DFT results

| Crystal | Symmetry | Theory | Result |
|---|---|---|---|
| rhombohedral K2Ta3WO12 | R-3m, No. 166 | r2SCAN meta-GGA | states at Fermi level with spin-orbit coupling 0.38 per eV per atom; cohesive energy with spin-orbit coupling 6.33 eV/atom |
| YAgAu | P4/mmm | r2SCAN meta-GGA | states at Fermi level with spin-orbit coupling 0.36 per eV per atom |
| trigonal SrMgPt2Al2 | P-3m1, No. 164 | r2SCAN meta-GGA | states at Fermi level with spin-orbit coupling 0.42 per eV per atom |
| monoclinic Eu4Ir8As7 | P2_1/m, No. 11 | r2SCAN meta-GGA | states at Fermi level with spin-orbit coupling 0.77 per eV per atom |
| rhombohedral Ag6HfF12 | R-3, No. 148 | r2SCAN meta-GGA | states at Fermi level with spin-orbit coupling 0.45 per eV per atom |
| orthorhombic Mg5Sn6 | Immm, No. 71 | r2SCAN meta-GGA | states at Fermi level with spin-orbit coupling 0.39 per eV per atom |
| ScPt8 | I4/mmm | r2SCAN meta-GGA | states at Fermi level with spin-orbit coupling 1.06 per eV per atom; cohesive energy with spin-orbit coupling 5.52 eV/atom |
| Nb5VW4 | P4/mmm | r2SCAN meta-GGA | states at Fermi level with spin-orbit coupling 0.79 per eV per atom; cohesive energy with spin-orbit coupling 6.68 eV/atom |